First-principles data

reaction acac* → CH3CCHC(CH3)O* + O* on Al-terminated RuAl(100), acac: acetylacetonate by harmonic transition-state theory on r2SCAN+rVV10//rev-vdW-DF2 (remark: the same calculation in rev-vdW-DF2 missed its lab check on barriers) => log10 of the forward rate constant in s⁻¹ (200 °C) 6.5, log10 of the forward rate constant in s⁻¹ (300 °C) 7.7, log10 of the forward rate constant in s⁻¹ (400 °C) 8.6, log10 of the backward rate constant in s⁻¹ (300 °C, per site at unit coverages) 7.2